At the DFT (r2SCAN) level, an In atom (with a share of the trapped electrons; neighbours O at 2.12, 2.13, 2.17, 2.23 and 2.28 Å; nearest metal Zn at 2.82 Å; 2.1 Å from the defect) at an O vacancy (charge 0; the missing O was bonded to 3 In and 1 Zn; nearest metals Zn at 1.9 Å, In at 2.1 Å, In at 2.2 Å, In at 2.7 Å and Zn at 3.3 Å) in amorphous indium zinc oxide with an atomic In:Zn ratio of 1:1 (remark: a learned potential made the glass; the structure isn't a minimum in HSE06; it may ionize in a larger cell) shows a Δn_s in the atomic sphere relative to the same atom without the defect of 0.06.
According to DFT (r2SCAN), a Zn atom (with a share of the trapped electrons; neighbours O at 1.95, 1.97 and 1.99 Å; nearest metal Ga at 2.44 Å; 1.52 Å from the defect) at an O vacancy (charge 0; the missing O was bonded to 2 Ga and 1 Zn; nearest metals Zn at 1.5 Å, Ga at 1.5 Å, Ga at 2.6 Å, In at 3.3 Å and In at 3.8 Å) in a-InGaZnO4 (low density, 5.24 g/cc) (remark: a learned potential made the glass; includes a lasting rearrangement of the glass) has a Δn_s in the atomic sphere relative to the same atom without the defect of 0.05.
According to DFT (r2SCAN), an In atom (with a share of the trapped electrons; neighbours O at 2.14, 2.14, 2.39 and 2.46 Å; nearest metal Zn at 2.60 Å; 1.85 Å from the defect) at an O vacancy holding one H (charge -1; as H on metal; the missing O was bonded to 2 In and 2 Zn; nearest metals Zn at 1.6 Å, In at 1.9 Å, Zn at 2.3 Å, In at 2.8 Å and Zn at 3.5 Å) in amorphous InGaZnO_x (In/Ga/Zn molar ratio 1/1/2) (remark: a learned potential made the glass; metals trap two of the electrons, and in HSE06 such forms are almost never as stable as charge +1) has a Δn_s in the atomic sphere relative to the same atom without the defect of 0.21.
At the DFT (r2SCAN) level, a Ga atom (with a share of the trapped electrons; neighbours O at 1.87, 1.88 and 1.90 Å; nearest metal Ga at 2.57 Å; 1.66 Å from the defect) at an O vacancy (charge 0; the missing O was bonded to 3 Ga; nearest metals Ga at 1.4 Å, Ga at 1.7 Å, Ga at 1.9 Å, Zn at 3.5 Å and Zn at 3.5 Å) in amorphous In-Ga-Zn oxide (In:Ga:Zn = 1:3:2) (remark: a learned potential made the glass) shows a Δn_s in the atomic sphere relative to the same atom without the defect of 0.08.
According to DFT (r2SCAN), a Ga atom (with a share of the trapped electrons; neighbours O at 1.83, 1.90 and 1.91 Å; nearest metal In at 2.64 Å; 2.0 Å from the defect) at an O vacancy (charge 0; the missing O was bonded to 3 In and 1 Ga; nearest metals In at 1.3 Å, Ga at 2.0 Å, In at 2.4 Å, In at 2.5 Å and Zn at 3.1 Å) in amorphous In-Ga-Zn oxide (In:Ga:Zn = 1:2:1) (remark: a learned potential made the glass) has a Δn_s in the atomic sphere relative to the same atom without the defect of 0.07.
At the DFT (r2SCAN) level, an In atom (with a share of the trapped electrons; neighbours O at 2.12, 2.33 and 2.40 Å; H at 2.43 Å; nearest metal In at 2.84 Å; 1.89 Å from the defect) at an O vacancy holding one H (charge -1; as H on metal; the missing O was bonded to 3 In and 1 Zn; nearest metals In at 1.9 Å, Zn at 2.3 Å, In at 2.3 Å, In at 2.5 Å and In at 3.7 Å) in amorphous InGaZnO_x (In/Ga/Zn molar ratio 5/1/3) (remark: a learned potential made the glass; it may ionize in a larger cell; metals trap two of the electrons, and in HSE06 such forms are almost never as stable as charge +1) shows a Δn_s in the atomic sphere relative to the same atom without the defect of 0.27.
At the DFT (r2SCAN) level, an In atom (with a share of the trapped electrons; neighbours O at 2.14, 2.15, 2.30 and 2.46 Å; nearest metal In at 2.79 Å; 4.9 Å from the defect) at interstitial H (charge -1; as a hydroxyl; nearest metals In at 2.5 Å, Zn at 2.7 Å, Zn at 2.7 Å, Zn at 2.7 Å and Zn at 2.7 Å) in amorphous InGaZnO_x (In/Ga/Zn molar ratio 1/1/4) (remark: a learned potential made the glass; metals trap two of the electrons, and in HSE06 such forms are almost never as stable as charge +1; includes a lasting rearrangement of the glass) shows a Δn_s in the atomic sphere relative to the same atom without the defect of 0.17.
At the DFT (r2SCAN) level, an In atom (with a share of the trapped electrons; neighbours O at 2.13, 2.25, 2.25 and 2.27 Å; nearest metal Zn at 2.70 Å; 4.24 Å from the defect) at interstitial H (charge -1; as a hydroxyl; nearest metals Zn at 2.2 Å, Zn at 2.3 Å, In at 2.5 Å, In at 2.6 Å and In at 2.6 Å) in amorphous In-Zn oxide (In:Zn = 1:3) (remark: a learned potential made the glass; it may ionize in a larger cell; metals trap two of the electrons, and in HSE06 such forms are almost never as stable as charge +1; includes a lasting rearrangement of the glass) shows a Δn_s in the atomic sphere relative to the same atom without the defect of 0.11.
According to DFT (r2SCAN), a Ga atom (with a share of the trapped electrons; neighbours O at 1.91, 1.96 and 1.99 Å; nearest metal Ga at 2.80 Å; 1.75 Å from the defect) at an O vacancy (charge 0; the missing O was bonded to 2 Ga and 2 Zn; nearest metals Ga at 1.5 Å, Ga at 1.7 Å, Zn at 2.5 Å, Zn at 2.6 Å and Ga at 3.3 Å) in amorphous Ga-Zn oxide (Ga:Zn = 5:1) (remark: a learned potential made the glass) has a Δn_s in the atomic sphere relative to the same atom without the defect of 0.12.
According to DFT (r2SCAN), a Ga atom (with a share of the trapped electrons; neighbours O at 1.91, 1.94 and 2.02 Å; nearest metal Zn at 2.48 Å; 1.62 Å from the defect) at an O vacancy (charge 0; the missing O was bonded to 1 Ga and 2 Zn; nearest metals Ga at 1.6 Å, Zn at 1.6 Å, Zn at 2.8 Å, Zn at 3.0 Å and Zn at 3.3 Å) in amorphous In-Ga-Zn oxide (In:Ga:Zn = 2:1:1) (remark: a learned potential made the glass) has a Δn_s in the atomic sphere relative to the same atom without the defect of 0.14.
At the DFT (r2SCAN) level, a Zn atom (with a share of the trapped electrons; neighbours O at 1.91, 1.98 and 2.00 Å; nearest metal Zn at 2.46 Å; 4.1 Å from the defect) at interstitial H (charge -1; as a hydroxyl; nearest metals Zn at 2.4 Å, Zn at 2.5 Å, Zn at 2.5 Å, Zn at 2.5 Å and Zn at 2.6 Å) in amorphous indium zinc oxide with an atomic In:Zn ratio of 1:5 (remark: a learned potential made the glass; it may ionize in a larger cell; metals trap two of the electrons, and in HSE06 such forms are almost never as stable as charge +1) shows a Δn_s in the atomic sphere relative to the same atom without the defect of 0.06.
At the DFT (r2SCAN) level, an In atom (with a share of the trapped electrons; neighbours O at 2.16, 2.23, 2.27, 2.31 and 2.44 Å; nearest metal Zn at 2.71 Å; 1.89 Å from the defect) at an O vacancy (charge 0; the missing O was bonded to 2 In and 1 Zn; nearest metals Zn at 1.7 Å, In at 1.9 Å, In at 2.1 Å, In at 3.3 Å and Zn at 3.5 Å) in amorphous InGaZnO_x (In/Ga/Zn molar ratio 2/1/3) (remark: a learned potential made the glass; it may ionize in a larger cell) shows a Δn_s in the atomic sphere relative to the same atom without the defect of 0.10.